Simulation summary

CdKF2Br (P4/mmm, #123) by LDA → electron band mass 0.33 m0
Y4N2S2Se (C2/m, #12) by PBEsol → volume 21.2 Å³/atom
kesterite ZnCu2GeS4, under biaxial strain of +3% in the (100) plane by HSE06 (remark: without LO-TO splitting) → highest phonon wavenumber at q = 0 (without LO–TO splitting) 371 cm⁻¹
Ti3Ni intermetallic (P4/mmm, #123) by rMS-RPBEl → computed band gap 0.00 eV
BaAu3Ga2 intermetallic (P6/mmm, #191), in the BaPd3Ga2 lattice by PBEsol → ρ × λ parallel to the c axis 8.967 10⁻¹⁶ Ω m²
MoSiC2 (P63mc) by AM05 → D(E) averaged from about 0.2 eV below to about 0.2 eV above EF 0.341 states/eV per atom
ordered Sr0.5Ca0.5O2 (C2, #5) by r2SCAN → electron band mass 1.18 m0
ordered Sn0.125Ge0.125Si0.75 (Pmm2, #25), applied [010]–[001] shear of +1.5% by HSE06 → frequency of the lowest Γ-point optical mode (negative values denote imaginary frequencies) 78.13 cm⁻¹
ordered AlP0.8Sb0.2 (Imm2, #44) by PBEsol → vL (polycrystal) 6.811 km s⁻¹, polycrystalline transverse sound velocity 3.797 km s⁻¹, Debye temperature derived from elastic moduli 449.6 K
barium magnesium hydride (Ba2MgH6) (P-3m1, #164) by PBEsol → elastic stiffness constant C33 84.07 GPa, elastic stiffness constant C44 34.61 GPa, ν_VRH 0.181, vL (polycrystal) 4.607 km s⁻¹, polycrystalline transverse sound velocity 2.874 km s⁻¹, Debye temperature derived from elastic moduli 396.3 K
Ti2Ru3RhAl2 intermetallic (I-4m2, #119) by AM05 → formation enthalpy -0.84 eV per atom
Ta3NbW2 (P4/mmm) by SevenNet-0 (machine-learned potential) → frequency of the lowest Γ-point optical mode (negative values denote imaginary frequencies) 56.22 cm⁻¹
AlIn2GaPSb3 (Pm) by r2SCAN → In–neighbour distance averaged over the 4 closest atoms 2.744 Å, Al–neighbour distance averaged over the 4 closest atoms 2.633 Å
AgPdIn2Bi2 intermetallic (F222, #22) by PBEsol → volume 22.9 Å³/atom
ordered Ba0.8Ca0.2Te (I4/mmm, #139) by DD-RSH-CAM → computed direct gap Eg,dir 2.648 eV
Mo2SnS6 (P-3m1), on the lattice of Hf2SnS6 by mBEEF → magnetic moment 0.09 μB/atom
Al3PAsSb (C222, #21), -3% [010] uniaxial strain by r2SCAN → volume 23.8 Å³/atom
barium tin nitride (BaSnN2) (P4/nmm, #129) by PET-MAD-S 1.6 (machine-learned potential) → formation enthalpy -0.43 eV per atom
MgPtO3 (Cmcm) by r2SCAN → volumetric mass density 8.748 g/cm³, mean nearest-neighbour distance 2.021 Å, a-axis length 3.028 Å, cell parameter along the b axis 9.504 Å, lattice parameter c 7.055 Å, average of the 8 shortest interatomic distances from the Mg site 2.270 Å
TlSe-type In0.5Ga0.5Te, at p = 2 GPa by r2SCAN+rVV10 → computed band gap 0.00 eV
MnSn4 intermetallic (Im-3m, #229) by LDA → volume 23.8 Å³/atom
AlMgSiN3 (P21, #4) by HSE06 → frequency of the lowest Γ-point optical mode (negative values denote imaginary frequencies) 245.2 cm⁻¹
CaCuO2 (P4/mmm), +3% biaxial strain in the (100) plane, other dimensions held by SOGGA → D(E) averaged from about 0.2 eV below to about 0.2 eV above EF 0.183 states/eV per atom, mean carrier speed at the Fermi energy 6.542 10⁵ m/s, strain energy 16.26 meV per atom, average in-plane stress (σxx + σyy)/2 (tensile > 0) 7.423 GPa
ScInZr4N6 (C2/m) by GAM → volume 12.4 Å³/atom